1. Pt2Ga2Al (P-3m1), (0001) surface, 10.3 Å film: MS-PBEl (remark: doubtful: it includes the strain energy of another functional's geometry) surface energy per unit area 1.19 J/m²
2. BiPr2O2 (101) surface (I4/mmm), 3.8 Å film: r2SCAN surface energy per unit area 0.75 J/m²
3. BiSc5Te4 (010) surface (Immm), 5.8 Å film: LDA (remark: doubtful: it includes the strain energy of another functional's geometry) surface energy per unit area 0.50 J/m²
4. CuZrHf4 (110) surface (P4/mmm), 8.8 Å film: TM (remark: doubtful: it includes the strain energy of another functional's geometry) surface energy per unit area 2.05 J/m²
5. Sn2AuPd8 (001) surface (Immm), 6.0 Å film: SG4 (remark: doubtful: it includes the strain energy of another functional's geometry) surface energy per unit area 1.71 J/m²
6. SnVO2 (11-20) surface (R-3m), 4.6 Å film: PBEsol surface energy per unit area 1.02 J/m²
7. Pd3Ir2 (10-11) surface (R-3m), 4.7 Å film: HSE06 (remark: doubtful: it includes the strain energy of another functional's geometry) surface energy per unit area 2.03 J/m²
8. AlCrTi4N2 (11-20) surface (P-6m2), 5.9 Å film: r2SCAN (remark: doubtful) surface energy per unit area 2.13 J/m²